DFT results

MoS$_2$, lattice Mo atom given an initial recoil energy, 2H polytype, coordinated by 6 S, 150-atom supercell, T = 0 K, r2SCAN+rVV10 lattice parameters, recoil direction about 3° from [0001] and 48° from the direction to a bonded neighbor, impact parameter 0.2 Å with the S atom 4.7 Å ahead, single trajectory at a recoil energy of 15.7 eV / HSE06 on r2SCAN geometries (remark: not checked against measurements; run without spin, though a magnetic state lies lower) / excess energy of the relaxed damaged cell over the undamaged cell: 8.10 eV
BN, lattice N atom given an initial recoil energy, hexagonal BN structure, bonded to 3 B, 192-atom cell at 0 K, at r2SCAN+rVV10's lattice, kicked about 3° off [11-20], 33° from pointing at a bonded neighbour, on a line that passes 0.1 Å from the N atom 2.5 Å ahead, one trajectory after a recoil of 32.6 eV / PBEsol on r2SCAN geometries (remark: not checked against measurements) / excess energy of the relaxed damaged cell over the undamaged cell: 9.45 eV
ordered In$_{0.5}$Ga$_{0.5}$As, lattice Ga atom given an initial recoil energy, CuAu-ordered zinc blende, PKA bonded to 4 As, 144-atom supercell, 0 K, recoil along [0.32 -1 -0.62], 23° from the nearest bond direction, impact parameter 1.0 Å to the As atom 2.3 Å ahead, single trajectory at E$_{PKA}$ = 24.8 eV / PBEsol on r2SCAN geometries (remark: not checked against measurements) / excess energy of the relaxed damaged cell over the undamaged cell: 4.97 eV